Calculated properties

We ran rigid-ion Morse (force field) on β-dialuminium titanium pentaoxide ((100) in-plane biaxial strain of +1.5%) (remark: doubtful: it relaxed to a cell whose proportions differ from the given one's by over 8%) and found that its energy relative to the unstrained cell is 2.736 meV/atom and its mean in-plane stress, positive in tension is 2.749 GPa.
We ran DFT-PBEsol on B3 magnesium selenide ((001) in-plane biaxial strain of +0.8%) and found that its energy relative to the unstrained cell is 0.395 meV/atom and its mean in-plane stress, positive in tension is 0.312 GPa.
We ran DFT (r2SCAN) on zinc-blende BeSe [F-43m] (-1.5% biaxial strain in the (001) plane) and found that its energy relative to the unstrained cell is 3.750 meV/atom and its mean in-plane stress, positive in tension is -2.313 GPa.
We ran GFN1-xTB (tight binding) on ordered Ga0.4Al0.6As [Cm] (uniaxial [100] strain of -1.6%) and found that its energy relative to the unstrained cell is 1.677 meV/atom and its uniaxial stress, positive in tension is -1.475 GPa.
When Al2GaScN4 [Cmmm] ((100) in-plane biaxial strain of +2%) is calculated with PET-OMat-S (machine-learned potential), the energy relative to the unstrained cell is 11.98 meV/atom and the mean in-plane stress, positive in tension is 9.811 GPa.
When Zn2Ga3AlO8 [R-3m] (+3% biaxial strain in the (0001) plane) is calculated with SevenNet-l3i5 (machine-learned potential), the energy relative to the unstrained cell is 19.82 meV/atom and the mean in-plane stress, positive in tension is 9.623 GPa.
We ran MACE-MPA-0 (machine-learned potential) on Mn2N (dimanganese nitride) [P63/mmc] ((0001) in-plane biaxial strain of +2.4%) and found that its energy relative to the unstrained cell is 10.99 meV/atom and its mean in-plane stress, positive in tension is 7.787 GPa.
When Al3P2As [P3m1] (uniaxial [1-100] strain of +1.5%) is calculated with DFT (r2SCAN), the energy relative to the unstrained cell is 1.942 meV/atom and the uniaxial stress, positive in tension is 1.964 GPa.
We ran DFT (r2SCAN) on Ga2MgSiN4 [I-42m] (ε_biax = +3% in the (001) plane, all other strains zero) and found that its energy relative to the unstrained cell is 24.57 meV/atom and its mean in-plane stress, positive in tension is 11.50 GPa.
We ran DFT-PBEsol on K2Te (dipotassium telluride) [Fm-3m] (uniaxial [001] strain of +1.5%) and found that its energy relative to the unstrained cell is 0.568 meV/atom and its uniaxial stress, positive in tension is 0.285 GPa.
When GaCuCl4 [I-4] (ε_biax = +2% in the (001) plane, all other strains zero) is calculated with DFT-PBEsol, the energy relative to the unstrained cell is 0.697 meV/atom and the mean in-plane stress, positive in tension is 0.208 GPa.
We ran EAM (force field) on Ni5Zr [Cmmm] (uniaxial [010] strain of -0.8%) and found that its energy relative to the unstrained cell is 0.179 meV/atom and its uniaxial stress, positive in tension is -0.609 GPa.
We ran DFT-PBEsol on wolframite-type MgMoO4 [P2/c] (-3.6% biaxial strain in the (001) plane, other dimensions held) and found that its energy relative to the unstrained cell is 30.02 meV/atom and its mean in-plane stress, positive in tension is -13.49 GPa.
We ran PET-OMAD-S+D3(BJ) (machine-learned potential) on Sn2HfS4Se2 [Cm] ((001) in-plane biaxial strain of +2.4%) and found that its energy relative to the unstrained cell is 10.20 meV/atom and its mean in-plane stress, positive in tension is 2.980 GPa.
When Zr3Mg [I4/mmm] ((001) in-plane biaxial strain of +1.5%) is calculated with DFT (LDA), the energy relative to the unstrained cell is 4.429 meV/atom and the mean in-plane stress, positive in tension is 2.192 GPa.
When rock salt aluminium nitride (ε_biax = +1% in the (001) plane, all other strains zero) is calculated with MEAM (force field), the energy relative to the unstrained cell is 3.317 meV/atom and the mean in-plane stress, positive in tension is 5.987 GPa.
When half-Heusler ZrNiGe [F-43m] (+3% biaxial strain in the (001) plane, other dimensions held) is calculated with DFT-PBEsol, the energy relative to the unstrained cell is 30.18 meV/atom and the mean in-plane stress, positive in tension is 9.241 GPa.
When Al2In4NSbAs4 [Pm] (uniaxial [100] strain of +1.5%) is calculated with r2SCAN+SOC, the energy relative to the unstrained cell is 1.376 meV/atom and the uniaxial stress, positive in tension is 1.198 GPa.
We ran AM05 on CaSr2BaSe4 [P2/m] (uniaxial [100] strain of -3%) and found that its energy relative to the unstrained cell is 5.144 meV/atom and its uniaxial stress, positive in tension is -1.721 GPa.
When Cu2InGaSe2Te2 [C2] (+1.5% biaxial strain in the (001) plane) is calculated with r2SCAN+rVV10, the energy relative to the unstrained cell is 3.866 meV/atom and the mean in-plane stress, positive in tension is 1.599 GPa.
When CdGeAsSb [Cc] ((100) in-plane biaxial strain of -1%) is calculated with PBE0-1/3, the energy relative to the unstrained cell is 2.308 meV/atom and the mean in-plane stress, positive in tension is -1.332 GPa.
When CdMg2CaO4 [Cmmm] ((001) in-plane biaxial strain of -3%) is calculated with PET-OMat-S (machine-learned potential), the energy relative to the unstrained cell is 18.02 meV/atom and the mean in-plane stress, positive in tension is -8.249 GPa.
When In5NP3As [Imm2] (uniaxial [100] strain of -2%) is calculated with DFT-PBEsol, the energy relative to the unstrained cell is 2.671 meV/atom and the uniaxial stress, positive in tension is -1.844 GPa.
When Ga4NP2As [Cm] ((001) in-plane biaxial strain of -1.2%) is calculated with SevenNet-0 (machine-learned potential), the energy relative to the unstrained cell is 1.846 meV/atom and the mean in-plane stress, positive in tension is -1.298 GPa.